When the etch step (*Si)3Si• + FNO(g) → (*Si)3SiF + NO(g) (the dangling bond taking F from FNO) on H-terminated Si(111) (one H per surface Si atom) (1.15 nm² surface cell) is calculated with HSE06-D3(BJ)//r²SCAN+rVV10 with a ωB97M-V cluster correction (remark: r2SCAN+rVV10 missed its lab check on barriers; no saddle was found; other bonds change too; semilocal DFT tends to lower or remove radicals' barriers), the overall barrier (largest rise from any state to a later one, desorption included) is 0.50 eV.

We ran r²SCAN on an In atom (bonded to 5 O at 2.07 to 2.18 Å) in low-density amorphous InGaZnO4 (5.53 g/cm³) (melt-quench model no. 7, without defects) (remark: such values missed their lab check, which had only other elements; a learned potential made the glass) and found that its quadrupole coupling C_Q of ¹¹⁵In is 287 MHz and its field-gradient asymmetry η is 0.53.

We ran RPBE on a lattice vacancy in hcp Ru in P6_3/mmc, no. 194 (in the lowest-lying minimum on its diffusion path) (remark: the same calculation in PBEsol missed its lab check) and found that its relaxation volume is -4.1 Å³.

When CO adsorbed on Rh(111) with an N precoverage of 6.0 nm⁻² (surface cell area 1.01 nm²) is calculated with r²SCAN+rVV10//rev-vdW-DF2 (remark: the same calculation in rev-vdW-DF2 missed its lab check on clean surfaces; the layer has a lower arrangement that the search missed; the slab's lower magnetic state isn't used), the adsorption energy (negative if bound) is -2.04 eV and the change in adsorption energy from the clean surface (positive if weaker) is 0.26 eV.

We ran HSE06 + Boltzmann transport with a constant mean free path on Rh3Se8 in R-3 (r2SCAN structure) (remark: not checked against measurements) and found that its transverse orbital magnetoresistance Δρ/ρ (averaged over three axes, with field times mean free path at 100 T nm) is 0.70 %, its transverse orbital magnetoresistance Δρ/ρ (averaged over three axes, with field times mean free path at 1000 T nm) is 36 %, its longitudinal orbital magnetoresistance Δρ/ρ (averaged over three axes, with field times mean free path at 100 T nm) is 0.49 % and its longitudinal orbital magnetoresistance Δρ/ρ (averaged over three axes, with field times mean free path at 1000 T nm) is 16 %.

We ran HSE06 on r²SCAN geometries on an In atom (neighbours O at 2.07, 2.11, 2.12, 2.18 and 2.52 Å; nearest metal In at 3.10 Å; 2.43 Å from the defect) at an O vacancy (charge +1; the missing O was bonded to 4 In; nearest metals In at 2.1 Å, In at 2.3 Å, In at 2.4 Å, In at 2.4 Å and Zn at 3.3 Å) in amorphous In-Zn mixed oxide with a molar In-to-Zn ratio of 1:1 (remark: a learned potential made the glass; it may ionize in a larger cell; this form is never the stable one in HSE06) and found that its net s spin on the atom (in its PAW sphere) is 0.009 electrons, its net p spin on the atom (in its PAW sphere) is 0.001 electrons and its net d spin on the atom (in its PAW sphere) is 0.002 electrons.

We ran HISS on a single H2O inserted into amorphous In-Ga-Zn oxide (2:1:1 cation ratio) as an intact molecule or an OH pair (at a site beside a void where it rests at charge 0 as two hydroxyls, with O bonded to Ga at 1.99 Å, In at 2.17 Å, In at 2.49 Å, and O bonded to In at 2.04 Å, In at 2.15 Å, Fermi level at the conduction band minimum, against water vapour) (remark: a learned potential made the glass; not checked against measurements, and a related check on crystals missed; without dispersion; one site in one model) and found that its formation energy (charge 0) is -1.71 eV.

We ran r²SCAN+rVV10 on trimethoxy(propyl)silane adsorbed on clean Cu(111) surface (1.48 nm² supercell) and found that its shortest distance from the molecule's O to the surface's Cu is 2.24 Å and its net Bader charge of the adsorbed molecule is -0.04 e.

We ran r²SCAN+rVV10 on the reaction Ca(acac)2* + 2 H* (on O) → Ca vacancy holding 2 H + Ca(acac)2(g) at a top Ca atom (originally bonded to 5 O) on bare CaO(100) (1.37 nm² cell) (remark: not checked against measurements) and found that its desorption energy of the etch product is 3.87 eV.

When a C atom (bonded to 3 H and N; C-N 1.45 Å; one of 7 alike) of intact adsorbed Hf(NMe2)4 on bare monoclinic ZrO2(-111) (coverage 0.75 per nm²) is calculated with HSE06 ΔSCF on r²SCAN+rVV10 geometries (remark: its lab check passed, but had no case like this), the core-level C 1s binding energy (from the vacuum level of the adsorbate-free surface, calibrated to one measured line) is 290.35 eV.

We ran optB86b-vdW on an antiparallel bilayer of SnSe2 on ZrSe2 midway between AbC AcB and AbC BaC stacking (bottom-up stacking notation, uppercase anions, strained into a commensurate 1×1 cell) (remark: not checked against measurements) and found that its electrostatic potential step (vacuum above minus below) is 26.2 mV.

When interstitial H in amorphous In-Ga-Zn-O with an In:Ga:Zn atomic ratio of 1:3:2 (+1 charge state, hydroxyl O coordinated to In (2.14 Å), Zn (2.17 Å) and In (2.27 Å), H 2.25 Å from its second-nearest O) is calculated with r²SCAN (remark: a learned potential made the glass; this method's wavenumbers just missed their lab check), the harmonic O-H stretch wavenumber is 3609 cm-1, the O-H bond length is 0.974 Å and the Bader charge of H is 0.62 e.

When thermal-mode ALD of NbSi2, step 1 NbCl5, step 2 SiH2Cl2, on the Si-terminated NbSi2(10-12) growth surface (doses: 10 Pa for 2 s then 100 Pa for 10 s, with 5 s purges) is calculated with a mean-field microkinetic model on optB88-vdW//rev-vdW-DF2 (worse than guessing on published processes) (remark: this model missed its lab check; some by-products' volatility is assumed; saturation is unsure, as dense layers rebuild the surface; etching; that may be false, as this functional puts deposition too far uphill; the amount may depend on the film's assumed reach), the net Nb growth per cycle (200 °C) is -1.6 atoms/nm², the net Si growth per cycle (200 °C) is -3.2 atoms/nm², the net Nb growth per cycle (300 °C) is -5.0 atoms/nm², the net Si growth per cycle (300 °C) is -10 atoms/nm², the net Nb growth per cycle (400 °C) is -5.0 atoms/nm² and the net Si growth per cycle (400 °C) is -10 atoms/nm².

We ran r²SCAN + harmonic transition-state theory on O vacancy near the amorphous HfO2/amorphous In2O3 interface (1.0 Å into the amorphous HfO2 from interface 1, total charge +1, reaction: H in the O vacancy → the vacancy + H on a nearby anion) (remark: one path at one site in one model; only H's modes are counted; no tunnelling; not checked against measurements) and found that its kinetic isotope effect on the forward rate, hydrogen over deuterium (at 125 °C) is 1.6, its kinetic isotope effect on the forward rate, hydrogen over deuterium (at 400 °C) is 1.5, its kinetic isotope effect on the reverse rate, hydrogen over deuterium (at 125 °C) is 5.1 and its kinetic isotope effect on the reverse rate, hydrogen over deuterium (at 400 °C) is 2.6.

We ran scalar-relativistic Hartree-Fock on a pair of neutral F and Pb atoms in vacuum (lowest potential curve found, separated-atom asymptote set to zero) (remark: not checked against measurements) and found that its interaction energy (0.6 Å apart) is 648.2 eV, its interaction energy (0.7 Å apart) is 380.7 eV and its interaction energy (0.8 Å apart) is 232.1 eV.

We ran ωB97M-V/SMD//B3LYP-D4 with 12 explicit outer waters on the aqueous [Ru(C2H7NO)(H2O)4]³⁺ ion (octahedral, doublet, ligand bound by 1 alcohol OH and 1 amine N, protonated at coordinated alcohol O; ligand, in any protonation state: ethanolamine) and found that its total intrinsic atomic orbital charge on the outer waters is 0.88 e.

When V_O with added N near the a-HfO2/a-In3GaZn2O8 interface (a-In3GaZn2O8 side of interface 1, d = 6.4 Å) is calculated with HSE06 (remark: one site in one model; a metastable level; the glass itself may hold the carrier; includes a wider rearrangement of the stack; this method missed its lab check), the transition level above valence band of amorphous In3GaZn2O8 (+1/0) is 1.46 eV.

When the gas-phase reaction AlMe2Cl + H2O → AlMeCl(OH) + CH4 is calculated with transition-state theory on CCSD(T)//PBE0-D3(BJ) (remark: not checked against measurements; the reactants first form a complex; the barrier from the reactants' complex may be much higher), the log10 of the rate per molecule in s⁻¹ under 100 Pa of the co-reactant (200 °C) is 2.9, the log10 of the rate per molecule in s⁻¹ under 100 Pa of the co-reactant (300 °C) is 2.8 and the log10 of the rate per molecule in s⁻¹ under 100 Pa of the co-reactant (400 °C) is 2.8.

When N-site H in wurtzite GaN in P6_3mc, no. 186 (charge q = 0, off-site relaxation of H, quasi-interstitial beside the vacant site) is calculated with HSE06 (remark: from a small supercell, whose images affect the defect strongly), the distance from H to Ga (the 4th nearest Ga among the neighbors of H and of its starting site) is 2.76 Å and the stretching force constant between H and Ga (the 4th nearest Ga among the neighbors of H and of its starting site) is 0.4 eV/Å².

We ran B3LYP-D4/C-PCM with no outer waters on [Ga(C6H5N3)(OH)(H2O)4]²⁺(aq) (octahedral, singlet, ligand bound by 1 ring N, protonated at ring N; ligand, in any protonation state: benzotriazole) and found that its O-H bond length of the most positive H is 0.973 Å, its zero-point energy is 584.5 kJ/mol and its coordination number of Ga is 6.

When wurtzite-structure GaN with 50% of its cation sites occupied by Gd (fully relaxed, single Ga24Gd24N48 SQS, single domain) is calculated with r²SCAN (remark: not checked against measurements), the elastic constant C11 is 154 GPa, the elastic constant C12 is 101 GPa, the elastic constant C13 is 110 GPa, the elastic constant C33 is 169 GPa and the elastic constant C44 is 56 GPa.

We ran r²SCAN-D4//ωB97X-D3(BJ) on the gas-phase dissociative ionization e⁻ + MoCl5(SH) → MoCl5 + SH⁺ + 2 e⁻ (remark: not checked against measurements) and found that its thermochemical threshold energy at 0 K is 11.33 eV.

When O-site H in rutile SnO2 is calculated with HSE06, the distance from the H atom to its nearest neighbour, Sn (charge +1) is 2.13 Å and the displacement of the H atom from the lattice site (charge +1) is 0.02 Å.

When a pair of neutral Mn and Sr atoms in vacuum (different orbitals for different spins, lowest state found) is calculated with scalar-relativistic MP2 (remark: unlike r2SCAN's), the net number of unpaired spins (1.6 Å apart) is 1 and the net number of unpaired spins (2.8 Å apart) is 7.

When pentakis(dimethylamido)tantalum adsorbed on clean Mo(110) surface (1.12 nm² supercell) is calculated with transition-state theory on r²SCAN+rVV10 (remark: the adsorbed molecule has a nearly broken bond), the Arrhenius activation energy of molecular desorption (250 °C) is 2.68 eV, the log10 of the prefactor of molecular desorption in s⁻¹ (250 °C) is 22.3, the log10 of the rate constant of molecular desorption in s⁻¹ (150 °C) is -9.6, the log10 of the rate constant of molecular desorption in s⁻¹ (250 °C) is -3.5, the log10 of the rate constant of molecular desorption in s⁻¹ (350 °C) is 0.6 and the log10 of the rate constant of molecular desorption in s⁻¹ (450 °C) is 3.6.

When a pair made of Hf-site Si and Hf-site Sn in monoclinic HfO2 (charge -2, atom: Sn with 7 O at 2.12 to 2.56 Å, part of the defect) is calculated with r²SCAN ΔSCF (remark: such values missed their lab check, which had only other elements), the core-level Sn 3d binding-energy shift (relative to Sn on Hf's site at charge 0) is -1.80 eV, the initial-state part of the Sn 3d shift (relative to Sn on Hf's site at charge 0) is -1.71 eV and the final-state (screening) part of the Sn 3d shift (relative to Sn on Hf's site at charge 0) is -0.09 eV.

We ran r²SCAN-D4//ωB97X-D3(BJ) on the reaction TiCl2Br2(g) + e⁻ → TiClBr2⁻(g) + Cl(g) (remark: not checked against measurements) and found that its thermochemical threshold energy at 0 K is 2.17 eV.

We ran ωB97M-V/SMD//B3LYP-D4 on the aqueous reaction of HF with Si(NH2)2F–NHSiH3 (a molecular model of silicon nitride) to cleave the Si–N linkage (explicit solvation by 2 further H2O, 1 mol dm⁻³ etchant, associative mechanism as an alternative to the lowest route found) (remark: this method missed its lab check; the vibrations don't confirm a saddle; ωB97M-V's Si-N barriers are far below those from measured etch rates) and found that its Gibbs energy barrier at 25 °C (largest rise from the reactants or any minimum reached first) is 54.7 kJ/mol.

When the model's 3 Si atoms bonded to three Si and one H in the Si in a stack of nitrided SiO2 layer on (001)-oriented Si is calculated with PBEsol on HSE06 geometries (remark: atoms' shifts narrowly missed their lab check; one small model of the interface; the frozen core made Si's shifts 12% too large in test molecules), the mean initial-state Si 2p binding-energy shift (relative to the mean line inside the Si) is -0.16 eV, the lowest initial-state Si 2p binding-energy shift (relative to the mean line inside the Si) is -0.27 eV and the highest initial-state Si 2p binding-energy shift (relative to the mean line inside the Si) is -0.05 eV.

We ran r²SCAN+rVV10 on (In, Y)-codoped w-AlN with In on 8.33% and Y on 8.33% of cation sites (σ = 0, single SQS configuration, Al40In4Y4N48) and found that its mean Born effective charge of Al (perpendicular to c) is 2.57 e, its mean Born effective charge of Al (along c) is 2.69 e, its mean Born effective charge of In (perpendicular to c) is 2.68 e, its mean Born effective charge of In (along c) is 2.90 e, its mean Born effective charge of Y (perpendicular to c) is 3.18 e and its mean Born effective charge of Y (along c) is 3.40 e.

We ran HSE06 on LaMg2Ni in Cmcm, no. 63 (structure optimized with r2SCAN, axes chosen so that b > c > a) and found that its product ρλ of resistivity and mean free path (constant mean free path, along a) is 13.3 ×10⁻¹⁶ Ω m², its product ρλ of resistivity and mean free path (constant mean free path, along b) is 36.3 ×10⁻¹⁶ Ω m², its product ρλ of resistivity and mean free path (constant mean free path, along c) is 21.0 ×10⁻¹⁶ Ω m² and its product ρλ of resistivity and mean free path (constant mean free path, from the conductivity's mean over directions) is 20.0 ×10⁻¹⁶ Ω m².

When trimethyl(pyrrolidino)silane adsorbed on β-Si3N4(0001) with 6.0 NH2 and 6.0 NH per nm² (coverage 0.67 per nm², intact) is calculated with r²SCAN+rVV10, the deformation energy of the surface is 0.01 eV, the deformation energy of the adsorbate is 0.01 eV, the interaction energy of the deformed adsorbate and surface is -0.69 eV and the nonlocal dispersion term of the adsorption energy is -0.42 eV.